First-principles data

## hydrogenated amorphous silicon nitride (a-SiN:H, 20 at.% H, Si44N62H26 supercell), reaction Si-N + HF → Si-F + H-N of one molecule with one Si-N bond, one 1.78 Å bond, chosen for its low-lying saddle point, between the attacked Si (bonded to 4 N) and the leaving N (bonded to 1 H and 2 Si, at 112° and 133° to the bond)
transition-state theory on r²SCAN+rVV10 results
remark: not checked against measurements; the glass is a bond-switching model; may be several orders of magnitude too high; the highest of 2 saddles; the attacked bond doesn't fully break; a higher saddle may lie on the way; no tunnelling or back reaction
intrinsic rate constant at 25 °C with the molecule in place at the bond (log10 of the value in s⁻¹): 7.4
log10 per-bond rate (s⁻¹, equilibrated with 1 bar of gas, 25 °C): 7.4

## a-SiO2 (normal density, bond-switching model), reaction Si-O + HF → Si-F + H-O of one molecule with one Si-O bond, in the final state, for one site chosen for a low-lying TS (bond length 1.64 Å, attacked Si neighbors: 4 O, leaving O neighbors: 2 Si, Si–O–Si angle: 129°)
r²SCAN+rVV10 results
remark: the glass is a bond-switching model
partial charge of the attacked silicon from Bader analysis: 3.27 e
atoms-in-molecules (AIM) net charge of the leaving oxygen: -1.47 e
Bader charge q of the F from the incoming molecule: -0.85 e
Bader charge q(H) of the transferred atom: 0.67 e

## the reaction H2* + F* → HF* + H* on Mo(110) precovered with 7.1 F per nm², 1.12 nm² cell
harmonic transition-state theory on r²SCAN+rVV10//rev-vdW-DF2 results
remark: the same calculation in rev-vdW-DF2 missed its lab check on clean surfaces' barriers; the layer rearranges into a higher form than its reference, and a lower one may exist
log10 of the forward rate constant in site⁻¹ s⁻¹ at 200 °C and unit coverages: 3.9
log10 of the forward rate constant in site⁻¹ s⁻¹ at 300 °C and unit coverages: 5.4
log10 of the forward rate constant in site⁻¹ s⁻¹ at 400 °C and unit coverages: 6.4

## cubic SrTiO3 [Pm-3m], Ni on Sr's site
HSE results
remark: less sure for a partly filled d or f shell; a charge may not be stable; the host's gap is unsure; this method missed its lab check
transition level ε(+1/+2) measured from the VBM: 0.30 eV
transition level ε(+1/+2) measured down from the CBM: 3.03 eV

## amorphous InGaZnO4 of low density (5.53 g/cm³), O atom (of a hydroxyl; neighbours Ga at 1.91 Å (which has 4 O), In at 2.08 Å (5 O); H at 0.989 Å; 0.99 Å from the defect) at interstitial H (charge +1; as a hydroxyl; nearest metals Ga at 2.4 Å, Ga at 2.5 Å, In at 2.7 Å, Ga at 2.8 Å and In at 3.5 Å)
LAK on r²SCAN geometries results
remark: such values missed their lab check; a learned potential made the glass
electric quadrupole coupling constant C_Q of the O-17 nucleus: 6.20 MHz
asymmetry parameter η of the electric field gradient tensor: 0.72

## clean (11-20)-oriented GaN surface, reaction GaH(g) → GaH* (adsorption of a growth species), A_cell = 1.14 nm²
r²SCAN+rVV10 results
shortest bond from the adsorbed Ga to the surface's N: 2.02 Å
shortest bond from the adsorbed Ga to the surface's Ga: 2.64 Å
shortest bond from the adsorbed H to the surface's Ga: 1.72 Å

## cell of 8 TiO2 units in the α-PbO2 structure with 1 Ti exchanged for Y and 1 O for F, lowest-energy config. found, stress σ = 0, s.g. P1
r²SCAN+rVV10 results
remark: not checked against measurements; the α-PbO2-type cell is partly reconstructed; the α-PbO2-type cell's phonons weren't tested
average length of the bonds to titanium: 1.935 angstrom
CN_eff(Ti): 5.3
average length of the bonds to yttrium: 2.206 angstrom
CN_eff(Y): 5.8

## amorphous HfO2 with 6.7 OH per nm², reaction SiMe3(NMe2) → SiMe3* + NMe2* (with further changes of bonds; SiMe3(NMe2) = (dimethylamino)trimethylsilane), 1.19 nm² cell
rev-vdW-DF2//r²SCAN+rVV10 results
remark: r2SCAN+rVV10 missed its lab check on barriers; one patch of a glass that a learned potential made
activation barrier relative to the adsorbed state: 1.45 eV
transition-state energy referenced to the reactants at infinite separation: 0.57 eV

## CHF3(ads) on clean Ru(0001), intact molecule, surface coverage 0.99 nm^-2
r²SCAN+rVV10 results
nearest nonbonded approach of adsorbate F to surface Ru: 2.97 angstrom
largest change in C–F bond distance upon adsorption: -0.008 angstrom
largest change in C–H bond distance upon adsorption: 0.002 angstrom

## Si(111) terminated with one F per outermost Si atom, etch step (*Si)3SiF + CF2(g) → (*Si)2SiF-CF2-*Si (CF2 inserting into the Si-Si back bond), 1.15 nm² slab cell
RPBE//r²SCAN+rVV10 results
remark: r2SCAN+rVV10 missed its lab check on barriers
Ea from the adsorbed state: 0.30 eV
energy of the TS referenced to the separated reactants: 0.63 eV
Eb,rev: 0.73 eV
effective barrier, defined as the largest rise from any state to a later state: 0.63 eV

## polar orthorhombic (Pca21) Hf0.5Zr0.5O2 with Ga on 9.38% of the cation sites and V on 9.38% of the cation sites, stress-free, one quasi-random Hf13Zr13Ga3V3O64 cell, single domain, axis 1 the long one and 3 along the polarization as counted from fluorite
r²SCAN+rVV10 results
clamped-ion piezoelectric constant e33: 0.51 C/m2
internal-strain term of e33: -1.94 C/m2
elastic constant C33 without internal-strain relaxation: 443 GPa

## dysprosium oxide (Dy2O3) [No. 206], point defect Mo_Dy, site 8a, first coordination shell 6 × O, average site–O distance 2.28 Å
DD-RSH-CAM results
full width at half maximum of the emission band at 300 K for electron capture at charge +2: 0.74 eV

## Ge-O bond breaking by F⁻(aq) in SiGe modeled as a GeH2(SiH3)-OH cluster, 3 added explicit waters, c(etchant) = 1 mol/L, along the associative path
ωB97M-V/SMD//B3LYP-D4 results
remark: this method missed its lab check
relative electronic energy of the pre-reactive complex (separated reactants set to zero): -39.3 kJ/mol
ΔEel (separated reactants → INT1 adduct): -25.6 kJ/mol
Eel(TS2, H transfer) − Eel(separated reactants): 16.5 kJ/mol
electronic energy of the second intermediate (adduct) relative to the isolated reactants: 14.8 kJ/mol
E_elec(PC) rel. to isolated reactants: -25.6 kJ/mol

## (11-23) twin boundary in corundum Al2O3
r²SCAN results
remark: not checked against measurements
γGB: 1.555 J/m²
grain boundary expansion (excess volume per unit area): 0.17 angstrom

## gas-phase Ga(NCO)2 fragmentation yielding Ga(NCO) and NCO
PBE0-D3(BJ)//ωB97X-D3(BJ) results
remark: not checked against measurements
BDE at 0 K: 2.11 eV

## two-atom system of uncharged C and In in free space, zero of energy at infinitely separated atoms, lowest electronic state obtained
scalar-relativistic r²SCAN results
remark: not checked against measurements
pair interaction energy at an interatomic distance of 1 Å: 48.01 eV
pair interaction energy at an interatomic distance of 1.1 Å: 30.56 eV
pair interaction energy at an interatomic distance of 1.2 Å: 19.17 eV
pair interaction energy at an interatomic distance of 1.3 Å: 11.58 eV
pair interaction energy at an interatomic distance of 1.4 Å: 6.522 eV
pair interaction energy at an interatomic distance of 1.5 Å: 3.185 eV

## rutile TiO2 with 2 Al_Ti and 1 V_O per 16-f.u. cell, lowest arrangement found, (101) film strained 50% of the way to the lattice of IrO2, space group P1
GGA-PBEsol results
remark: not checked against measurements; the rutile cell can't hold a distortion that may lower it; functionals give different space groups; for one orientation of the dopants
wavenumber of the lowest-lying optic mode at the Brillouin-zone centre (47-atom cell, no LO–TO splitting): 58 cm^-1
highest optic-mode wavenumber at the Brillouin-zone centre (cell of 47 atoms, LO–TO splitting omitted): 886 cm^-1

## 3C-SiC (F-43m) with As on 3.7% of the C sites (1.8×10²¹ cm⁻³), periodic array of neutral dopants, at the undoped r2SCAN lattice, no spin-orbit coupling
LAK on r²SCAN geometries results
remark: the same calculation in HSE06 missed its lab check
EF − E_VBM: 2.443 eV
electron optical effective mass: 0.385 m0
bare plasma frequency ωp: 2.53 eV

## α-AlF3(01-12) at its sixfold-coordinated site, ligand transfer F* + TiCl4 → Cl* + TiFCl3, which hands Cl to a top Al atom (originally bonded to 6 F), 1.92 nm² slab cell
transition-state theory on RPBE//r²SCAN+rVV10 results
remark: r2SCAN+rVV10 missed its lab check on barriers; a higher saddle may lie on the way; a lower path may exist; the products lie above the transition state
log10 of the pseudo-first-order rate constant in s⁻¹ per free site, from the gas at 1 Torr and 250 °C: -9.4
log10 of the pseudo-first-order rate constant in s⁻¹ per free site, from the gas at 1 Torr and 350 °C: -7.7

## non-crystalline Si3N4 with 4.3 surface NH2 and 4.3 surface NH per square nanometer, reaction N-H* + Si2H6 → N-SiH3* + SiH4, 1.16 nm² periodic slab, gas held at 10 Pa
transition-state theory on optB88-vdW//r²SCAN+rVV10 results
remark: not checked against measurements; its edge-sharing tetrahedra may be unusually reactive; one patch of a glass that a learned potential made; the slab has a lower form; with estimated vibrations
log10 k in s⁻¹ for the product desorption step at 250 °C: 12.4

## dissociative attachment process e + SnFI → I⁻ + SnF in the gas phase
ωB97M-V//ωB97X-D3(BJ) results
remark: not checked against measurements
minimum energy thermochemically required for the reaction at 0 K: -0.24 eV

## peroxide defect (q = +2) formed by hole self-trapping in amorphous In-Zn oxide with In:Zn = 2:1, Fermi level at the conduction band minimum, against the perfect film
r²SCAN results
remark: a learned potential made the glass; not checked against measurements, and a related check on crystals missed
standard deviation over sites at the top of the valence band of the formation energy (charge +2): 0.22 eV

## the reaction CoCp(CO)2(g) + AlI3(g) + 5/2 H2(g) → CoAl(s) + CH3CHCH2(g) + C2H4(g) + 2 CO(g) + 3/2 I2(g)
RPBE//rev-vdW-DF2 results
remark: this method missed its lab check, putting depositions too far uphill
ΔE_elec of reaction: 2.12 eV
Gibbs free energy of reaction at 200 °C and 1 bar partial pressure of each gas: 1.46 eV
Gibbs free energy of reaction at 300 °C and 1 bar partial pressure of each gas: 1.27 eV
Gibbs free energy of reaction at 400 °C and 1 bar partial pressure of each gas: 1.09 eV

## freestanding (001)-oriented ZrO2 thin film 6 cation layers thick, cut from the ferroelectric orthorhombic Pca2_1 phase, [001] polar axis, 1×2 in-plane cell, 1 OH⁻ per 53 Å² cell bound to the positive side, each balanced by one H⁺ bound to the negative side
one-shot HSE06 on r²SCAN+rVV10 orbitals and geometries results
remark: not checked against measurements
energy of the uncleaved crystal above the bulk monoclinic phase (space group P21/c): 62.4 meV per cation

## gas-phase dissociative ionization e⁻ + ZnEt(OSiH3) → ZnEt⁺ + SiH3O + 2 e⁻
r²SCAN-D4//ωB97X-D3(BJ) results
remark: not checked against measurements
minimum energy thermochemically required for the reaction at 0 K: 11.52 eV

## polar orthorhombic (Pca21) ZrO2 with Y on 3.12% of the cation sites and Nb on 3.12% of the cation sites, stress-free, one quasi-random Zr30YNbO64 cell, uniform polarization reversal with the polar and spacer layers swapping roles
r²SCAN+rVV10 results
remark: not checked against measurements; the band's highest image may be no saddle; another path to the same state is lower
ferroelectric switching energy barrier: 103.6 meV per formula unit

## NaO4Pd3 [No. 223], structure optimized with r2SCAN
r²SCAN with spin–orbit coupling + Boltzmann transport with a constant mean free path results
remark: not checked against measurements
transverse orbital magnetoresistance ratio averaged over three axes for field times mean free path of 100 T nm: 0.90 %
transverse orbital magnetoresistance ratio averaged over three axes for field times mean free path of 1000 T nm: 32 %
three-axis-averaged longitudinal orbital magnetoresistance at Bλ = 100 T·nm: 0.15 %
three-axis-averaged longitudinal orbital magnetoresistance at Bλ = 1000 T·nm: 2.7 %

## intact Si–O bond near the amorphous HfO2/amorphous SiO2 interface, 1.3 Å into the amorphous SiO2 from interface 1, total charge 0, reaction: Si-O + HF → Si-F + H-O
r²SCAN results
remark: one path at one site in one model; an end point may not be fully relaxed; more than one step, with one saddle converged; not checked against measurements
ETS − EFS: 0.12 eV

## wurtzite GaN with Zn on 8.33% of the cation sites and Hf on 8.33% of the cation sites, (0001) film at 0% biaxial strain, one quasi-random Ga40Zn4Hf4N48 cell
r²SCAN+rVV10 results
CN_eff(Ga): 4.0
average bond distance of Ga to its bonded neighbors: 1.948 angstrom
CN_eff(Zn): 4.0
average bond distance of Zn to its bonded neighbors: 2.033 angstrom
CN_eff(Hf): 4.0
average bond distance of Hf to its bonded neighbors: 2.039 angstrom

## 4H-SiC [P63mc], B on C's site, on the 2a site with 4 Si neighbours at a mean 1.89 Å
DD-RSH-CAM results
minimum B–Si interatomic distance in charge state +1: 1.93 angstrom
distance of the B atom from the lattice site, charge +1: 0.06 angstrom
minimum B–Si interatomic distance in charge state 0: 1.92 angstrom
distance of the B atom from the lattice site, charge 0: 0.05 angstrom

## Σ57 (227)[1-10] symmetric tilt grain boundary in fcc Al
r²SCAN results
remark: not checked against measurements
W_sep: 1.77 J/m²

## bare Cu(111), MoCl5 adsorbed on a full inhibitor layer of butanethiol (bound by BuSH → C4H9S* + ½ H2; 6.1 per nm²), 1.48 nm² cell
transition-state theory on rev-vdW-DF2//r²SCAN+rVV10 results
remark: not checked against measurements; the adsorbed precursor is ionized, so this holds only at about one per cell; with estimated vibrations
activation energy of non-dissociative desorption at 400 °C (Arrhenius): 0.91 eV
log10 of the rate coefficient for molecular desorption in s⁻¹ at 250 °C: 8.0
log10 of the rate coefficient for molecular desorption in s⁻¹ at 400 °C: 10.0
log10 of the rate coefficient for molecular desorption in s⁻¹ at 550 °C: 11.2